Calculated properties

## ZnTlSbBr₆ in P312
GGA-PBEsol results
volume: 33.3 Å^3/atom

## SnV₂O₆ in P-31m, moments aligned ferromagnetically
WC results
theoretical Eg: 0.00 eV

## Ni₅PdPtRu in P4/mmm
PET-OMat-S (machine-learned potential) results
G_VRH: 82.50 GPa
E_Hill: 216.1 GPa
stiffness matrix element C11: 263.1 GPa
stiffness matrix element C12: 157.9 GPa
stiffness matrix element C13: 154.5 GPa
stiffness matrix element C33: 244.9 GPa

## AlTi₂N in P6₃/mmc
HSE06 hybrid DFT results
theoretical Eg: 0.00 eV
experiment: band gap = 0 eV (MAX phase, a metal, no gap)

## Ni₂Co₂RuSi₁₀ in R3m
r2SCAN meta-GGA results
electronic density of states near the Fermi level (within about 0.4 eV): 0.247 states/eV per atom

## Al₂Ba₄Ge₂AsP in Pm
HSE06 hybrid DFT results
theoretical Eg: 0.58 eV

## SnSSe in Cmc2₁
r2SCAN+D3(BJ) results
volume: 24.7 Å^3/atom

## AgCo in R-3m, at 6 gigapascals
DFT-LDA results
atomic orbital magnetic moment (most magnetic element): 0.087 μ_B